Compound, Symmetry, Case, Theory, Average nearest-neighbor distance [Å], Minimum distance from W to its nearest neighbors [Å], Longest W bond length in the first coordination shell [Å]
WZnAl2, I-4m2, "+2% biaxial strain in the (001) plane, other dimensions held", DFT-r2SCAN, 2.671, 2.671, 2.835